Computed values

HSE06 on r2SCAN geometries gives an O atom (bonded to 1 Ga and 2 Zn; 3.47 Å from the defect) at interstitial H (charge +1; as a hydroxyl; nearest metals In at 2.5 Å, Zn at 2.6 Å, Zn at 2.8 Å, Ga at 2.9 Å and Zn at 3.2 Å) in low-density amorphous InGaZnO4 (5.53 g/cm³) (remark: such values missed their lab check; a learned potential made the glass) a C_Q (e²qQ/h) of ¹⁷O of 4.83 MHz.
r²SCAN gives a Ga atom (bonded to 4 O; 3.16 Å from the defect) at interstitial H (charge +1; as a hydroxyl; nearest metals In at 2.6 Å, Zn at 2.7 Å, In at 2.7 Å, Ga at 2.7 Å and In at 2.8 Å) in a-InGaZnO (In:Ga:Zn = 3:1:1) (remark: not checked against measurements; a learned potential made the glass; without the cell's charged background, about 0.2 eV higher per unit of positive charge; with the core hole its sign may differ) an initial-state Ga 1s core-level shift (CLS) from the mean Ga binding energy in the defect-free film of 0.35 eV and an initial-state contribution to the Ga 1s binding energy shift, referenced to the same atom with no defect present of 0.03 eV.
DD-PBE0 gives substitutional F on the O site in amorphous Ga-Zn-O (Ga:Zn = 2:1) (O site originally coordinated by two Ga at 1.82 and 1.84 Å and one Zn at 1.95 Å) (remark: a learned potential made the glass; not checked against measurements; one site in one model; includes a lasting rearrangement of the glass) a transition level (+/-) below E_c of 0.13 eV.
r2SCAN+rVV10 gives SiHCl3 on α-quartz SiO2(0001) with 9.7 geminal silanols per nm² (molecularly adsorbed at 0.70 per nm²) a shortest nonbonded Cl···Si distance between adsorbate Cl and surface Si of 3.79 Å, a largest-magnitude change in Si-Cl bond length on adsorption (signed) of 0.005 Å and a largest-magnitude change in Si-H bond length on adsorption (signed) of 0.000 Å.